CsTiICl2 [No. 123], -2.25% uniaxial strain along [100] by revPBE → magnetization M 0.40 μ_B/atom
ordered Zr0.5Ti0.5Mo2N3 [No. 164], +2.25% biaxial strain in the (0001) plane, other dimensions held by PET-OMAD-S (machine-learned potential) → elastic strain energy 20.09 meV per atom, average in-plane stress (tensile positive) 13.50 GPa
WN2 [No. 194] by GGA-PBEsol → elastic stiffness constant C33 1015 GPa, elastic stiffness constant C44 240.8 GPa, Poisson's ratio νH in the Hill approximation 0.240, vL (polycrystal) 7.503 km s⁻¹, polycrystalline transverse sound velocity 4.387 km s⁻¹, Debye temperature (elastic) 685.3 K
Fe3Ag2Co3Ga2 [No. 99] by MACE-MPA-0 (machine-learned potential) → cell volume per atom 13.6 Å^3/atom
BaGeCO [No. 156] by PW91 → cell volume per atom 18.1 Å^3/atom
ZnSiN2 [No. 160], -3% biaxial strain in the (0001) plane by GGA-PBE → relative change in the (0001) interplanar spacing 1.456 %
Er3Ni7B2 [No. 194] by GGA-PBE → cell parameter a 5.038 Å, c 14.24 Å; vs experiment: a = 5.045 Å (298 K)
ordered Cd0.5Hg0.5S0.5Te0.5 [No. 160] by GGA-PBEsol (remark: doubtful) → shear modulus (VRH average) 12.37 GPa, Young's modulus E in the Hill approximation 34.16 GPa, elastic stiffness constant C11 66.29 GPa, elastic stiffness constant C12 39.68 GPa, elastic stiffness constant C13 33.92 GPa, elastic stiffness constant C33 81.07 GPa
Cs2AgCoF6 [Fm-3m] by GGA-PBEsol → degree of spin polarisation around EF -71.36 %, largest local spin magnetic moment μ_spin 2.859 μ_B
hexagonal NbB2 by SevenNet-l3i5 (machine-learned potential) → cell volume per atom 9.4 Å^3/atom
Zn2PBr, isolated sheet, +0.75% uniaxial strain along a shortest lattice vector by HSE06@PBE → calculated minimum direct energy gap 1.207 eV
orthorhombic LuCrO3, +1% biaxial strain in the (001) plane by PET-OMat-S (machine-learned potential) (remark: not the ground state) → elastic strain energy 2.280 meV per atom, average in-plane stress (tensile positive) 3.311 GPa